According to DFT-PBEsol, CoGe (Pnma) (-2% biaxial strain in the (010) plane) has a lowest optical phonon frequency at Γ (imaginary shown as negative) of 107.7 cm⁻¹.
At the PET-OMat-S (machine-learned potential) level, Li2BaSbP (I4mm) (remark: doubtful: the cell is unstable against strain in DFT) shows an elastic constant C44 of 28.41 GPa, a Poisson's ratio (Voigt–Reuss–Hill average) of 0.138, a longitudinal wave velocity of the polycrystalline aggregate of 4.331 km s⁻¹, a vt (polycrystal) of 2.807 km s⁻¹ and a Debye temperature from elastic wave velocities of 318.1 K.
According to DFT-r2SCAN, ordered HgS0.25Te0.75 (Cm) (with the lattice vectors of Cd4STe3) (remark: without LO-TO splitting) has an ω_max(Γ) of 245 cm⁻¹.
According to r2SCAN+D3(BJ), Sr2ZnO2ClBr (I4mm) (remark: without LO-TO splitting) has an ω_max(Γ) of 501 cm⁻¹.
According to rVV10, β-HgI2 (at 2 gigapascals) has a calculated E_gap of 0.90 eV. Experimentally, HgI2 (β, Cmc21) at ambient pressure has a band gap of 2.39 eV.
At the DFT-PBEsol level, LaYW2N6 (Amm2) shows a calculated direct band gap of 1.431 eV.
According to DFT-PBEsol, HfCu4Al3 (P4/mmm) has a bulk elastic modulus of 136 GPa.
According to optB88-vdW, VMoSSe3 (P3m1) (remark: doubtful: it includes the strain energy of another functional's geometry) has a ΔEf of -0.78 eV atom⁻¹.
According to TPSS, Ag3AsSe4 (P-43m) has a cell volume per atom of 26.8 Å³/atom.
According to BLYP+D3(BJ), Ca4SiGeO8 (F222) has a ΔEf of -3.14 eV atom⁻¹.
At the PET-OMat-S (machine-learned potential) level, Ta2W3N5 (P-6m2) shows a Voigt–Reuss–Hill shear modulus of 157.2 GPa, a Young's modulus (Voigt–Reuss–Hill average) of 408.5 GPa, an elastic constant C11 of 588.0 GPa, an elastic constant C12 of 189.5 GPa, an elastic constant C13 of 228.6 GPa and an elastic constant C33 of 581.8 GPa.
According to DFT-r2SCAN, BaCaIrGa (R3m) (remark: doubtful) has an average Fermi velocity of 2.230 10⁵ m/s.
At the HSE06+D3 level, CSbO3 (R-3m) shows a calculated E_gap of 2.66 eV.
At the PBEsol+D3(BJ) level, Li2CaSe2 (P-3m1) shows a cell volume per atom of 19.8 Å³/atom.
At the DFT-HSE06 level, ordered MgS0.2Se0.8 (I4/mmm) (under biaxial strain of +0.75% in the (001) plane) shows a calculated E_gap of 2.77 eV.
At the r2SCAN+rVV10 level, FeNiPd7 (Fmm2) shows a DOS within ~0.4 eV of EF of 0.763 states/eV per atom, a spin polarisation in the vicinity of the Fermi level of -46.59 %, a largest local magnetic moment (spin contribution) of 3.549 μ_B and a mixing energy relative to Fe2Pd7 and Ni2Pd7 in the Fmmm structure of -19.82 meV atom⁻¹.
At the PBEsol+SOC level, NiRhCo8 (P4/m) shows a DOS within ~0.4 eV of EF of 1.235 states/eV per atom, a largest local magnetic moment (spin contribution) of 1.718 μ_B and a maximum absolute site-resolved orbital moment m_orb of 0.077 μ_B.
According to SG4, YTaN2O (Ima2) has a CBM effective mass of 0.41 m₀.
At the PET-MAD-S 1.6 (machine-learned potential) level, Sn2Mg2S3Se (Pmm2) shows a cell volume per atom of 28.7 Å³/atom.
At the DFT-PBEsol level, Rb3NaAuICl2 (Pm) shows an ε(0) of 8.2.
According to PET-OMat-S (machine-learned potential), Ca2YS3 (P-3m1) has an elastic constant C44 of 55.22 GPa, a Poisson's ratio (Voigt–Reuss–Hill average) of 0.231, a longitudinal wave velocity of the polycrystalline aggregate of 6.226 km s⁻¹, a vt (polycrystal) of 3.683 km s⁻¹ and a Debye temperature from elastic wave velocities of 431.0 K.
According to DD-RSH-CAM, Al2B3N5 (R3m) has a calculated direct band gap of 6.104 eV.
According to DFT (LDA), Zr3Cu3SiGe2 (P-62m) has a ΔEf of -0.64 eV atom⁻¹.
According to PET-MAD-S 1.6+D3(BJ) (machine-learned potential), HfS2 (R-3m) has a total energy relative to the octahedrally coordinated 1T polytype of 4.16 meV atom⁻¹.
At the PET-MAD-S 1.6 (machine-learned potential) level, Cd2AgZn (P4mm) (remark: doubtful: it relaxed to a cell whose proportions differ from the given one's by over 8%; without LO-TO splitting) shows an ω_max(Γ) of 153 cm⁻¹.
According to DFT-HSE06, HfZrCr4 (F-43m) has a calculated E_gap of 0.00 eV.
At the r2SCAN+D3(BJ)-ATM level, SrTiSi2O7 (Cmcm) (+1.5% uniaxial strain along [001]) shows an ε(0) of 9.6.
According to DFT-r2SCAN, MgGaTlSe2Te2 (C2) ([001]–[010] shear strain: +4.5%) (remark: without LO-TO splitting) has an ω_max(Γ) of 259 cm⁻¹.
According to DFT-PBEsol, Ti4Cu (I4/mmm) has an electrical resistivity at 300 K of 83.0 μΩ cm.
At the DFT-HSE06 level, Ta2WN3 (P-62c) shows an elastic constant C33 of 660.5 GPa, an elastic constant C44 of 176.2 GPa, a Poisson's ratio (Voigt–Reuss–Hill average) of 0.305, a longitudinal wave velocity of the polycrystalline aggregate of 6.104 km s⁻¹, a vt (polycrystal) of 3.235 km s⁻¹ and a Debye temperature from elastic wave velocities of 482.9 K.
According to r2SCAN+rVV10, MoNi2 (C2/c) has a DOS within ~0.2 eV of EF of 0.754 states/eV per atom.
According to SevenNet-0 (machine-learned potential), PdCu2Sn4 (R-3m) has a lowest optical phonon frequency at Γ (imaginary shown as negative) of 53.27 cm⁻¹.